Computed values

| Crystal | Symmetry | System | Functional | Remark | E_vac − EF [eV] |
|---|---|---|---|---|---|
| tetragonal In5Ti2Zr | I4/mmm, #139 | (100) surface, slab thickness = 10.6 Å | LDA | - | 4.3 |
| tetragonal AgRh2Sc3 | P4/mmm, #123 | (110) surface, slab thickness = 9.0 Å | BEEF-vdW | - | 3.9 |
| tetragonal VNb2Si2 | P4/mbm, #127 | (100) surface, slab thickness = 13.0 Å | r2SCAN+SOC | - | 4.2 |
| TaSn2 | I4/mcm | (101) surface, 8.6 Å film | PBEsol | - | 4.4 |
| monoclinic Ag2Pd6Pt | C2/m, #12 | (100) surface, slab thickness = 12.4 Å | TM | - | 4.8 |
| rhombohedral GaTi6C | R-3, #148 | (11-20) surface, slab thickness = 7.7 Å | HISS | - | 3.4 |
| tetragonal AlAg2 | P4/nmm, #129 | (100) surface, slab thickness = 5.7 Å | PBEsol | doubtful | 4.5 |
| tetragonal Ru2MoNb3 | P4/mmm, #123 | (110) surface, slab thickness = 4.5 Å | PBEsol | - | 4.4 |
| tetragonal La5CS4 | I4/m, #87 | (110) surface, slab thickness = 19.3 Å | HSE06 | - | 2.2 |
| Pt4AgCu5 | P4/mmm | (101) surface, 8.1 Å film | optPBE-vdW | - | 5.0 |
| tetragonal GaPdLa2 | P4/mmm, #123 | (110) surface, slab thickness = 7.7 Å | r2SCAN+SOC | - | 3.0 |
| MnFe4Ni5 | P4/m | (101) surface, 8.9 Å film | HSE06 | - | 3.8 |
| ordered Sn0.5Ge0.5Se | - | arsenic dopant on a selenium site (next to 2 Ge and 1 Sn) in a sheet, 1 out of 16 | LDA | doubtful | 4.7 |
| monoclinic AlPt6Y2 | C2/m, #12 | (001) surface, slab thickness = 6.0 Å | r2SCAN | - | 4.5 |
| ZrPd2Si2 | Cmc21 | (010) surface, 5.6 Å film | GAM | - | 4.0 |
| Nb3In | P4/mmm | (110) surface, 7.2 Å film | r2SCAN | - | 4.6 |